First-principles data

With DFT-PBEsol, we obtain for MgGaAlO$_4$ (Imma, orthorhombic) (uniaxial [100] strain of -2.4%) a theoretical electronic band gap of 4.00 eV.
With DFT-PBE, we obtain for Re$_2$FeCu (Pmm2, orthorhombic) (uniaxial ε_[001] = -3.6%, ε$_⊥$ = 0) a density of states N(E) averaged over approximately E$_F$ ± 0.2 eV of 0.757 states/eV per atom, a Fermi-surface average of v$_F$ of 3.789 10⁵ m/s, a spin polarisation near the Fermi level of -5.23 %, a highest spin moment of any atom of 1.510 Bohr magnetons, an energy difference ΔE with respect to the unstrained lattice of 26.11 meV per atom and a uniaxial stress σ (positive in tension) of -18.06 GPa.
With DFT-PBEsol, we obtain for ordered Ga$_{0.5}$Al$_{0.5}$P$_{0.5}$As$_{0.5}$ (R3m, rhombohedral) (-1% (11$\bar{2}$0) biaxial strain) (remark: without LO-TO splitting) a highest-frequency Γ mode without LO–TO splitting of 428 cm-1.
As measured, AlN (P63mc) has a shear modulus of 131 GPa, a Young's modulus of 345 GPa (bulk value), a Poisson's ratio of 0.24 (ceramic, substrate material) and a longitudinal speed of sound of 10.45 km/s (ceramic, sintered, 4-6 um grains, 1-2% voids). As measured, AlN (wurtzite, P63mc) has a transverse speed of sound of 6333 m/s. Calculations on layered hexagonal AlN (input structure in space group P63/mmc) with PET-OMAD-S+D3(BJ) (machine-learned potential) yield a Hill shear modulus of 122.1 GPa, a VRH Young's modulus of 308.8 GPa, a total energy per atom referenced to the zinc-blende (B3) structure of 44.59 meV per atom, an isotropic Poisson ratio (VRH) of 0.265, a speed of sound (longitudinal, polycrystalline) of 10.37 km s⁻¹ and a S-wave velocity of the polycrystalline material of 5.869 km s⁻¹.
With PET-MAD-S 1.6 (machine-learned potential), we obtain for Ti2TaMoAl12 (P4/mmm) an atomic volume of 15.4 Å³/atom.
With PET-OMat-S (machine-learned potential), we obtain for CsTiSSe (Pmm2, orthorhombic) a formation enthalpy of -1.03 eV/atom.
With MACE-MPA-0 (machine-learned potential), we obtain for ZrMoO$_5$ (Pm, monoclinic) (-2% (010) biaxial strain) an energy difference ΔE with respect to the unstrained lattice of 11.07 meV per atom and an avg. in-plane stress (+ = tension) of -6.335 GPa.
With DFT (r2SCAN), we obtain for Ta$_6$CN$_2$ (C2/m, monoclinic) (+1.2% (001) biaxial strain) a length of lattice vector a of 11.29 Å, a b-axis lattice constant of 3.137 Å, a lattice parameter c of 7.165 Å, a volumetric mass density of 15.17 g/cc, an average distance from each atom to its closest neighbor of 2.182 Å and a shortest Ta nearest-neighbour distance of 2.180 Å.
Calculations on GeSi7 (R3) with DFT-PBEsol yield an atomic volume of 18.4 Å³/atom.
Calculations on ordered PtGe$_{0.375}$Si$_{0.625}$ (Pm, monoclinic) (-0.5% (001) biaxial strain) with DFT-PBE yield a density of states N(E) averaged over approximately E$_F$ ± 0.4 eV of 0.275 states/eV per atom, an energy difference ΔE with respect to the unstrained lattice of 0.736 meV per atom and an avg. in-plane stress (+ = tension) of -1.187 GPa.
With PBE+U, we obtain for EuNi$_2$Si (Pnma, orthorhombic) a formation enthalpy of -0.41 eV/atom.
Calculations on CdSnO3 (C2/m) with DFT-PBEsol yield an atomic volume of 14.0 Å³/atom.
With PET-OMat-S (machine-learned potential), we obtain for Ga5AlBi6 (Cm) a compression modulus of 36 GPa.
With SevenNet-l3i5 (machine-learned potential), we obtain for VCoNiSi6 (I4mm) a lowest q = 0 optical phonon frequency ν$_{opt}$ (minus sign if imaginary) of 137.0 cm-1.
With DFT-PBE, we obtain for TaTi$_4$C$_5$ (R$\bar{3}$m, rhombohedral) a density of states N(E) averaged over approximately E$_F$ ± 0.2 eV of 0.218 states/eV per atom.
Calculations on SiC (Pm, monoclinic) with DFT-PBE yield a density of states N(E) averaged over approximately E$_F$ ± 0.2 eV of 0.191 states/eV per atom.